{"compound": "LaScO3 (lanthanum scandate)", "space_group": "P3m1, No. 156", "method": "WC", "mean electron effective mass [electron masses]": 1.01}
{"compound": "tetragonal zircon bismuth vanadate", "system": "+1.2% uniaxial strain parallel to [110]", "method": "GLLB-SC", "mean electron effective mass [electron masses]": 1.57}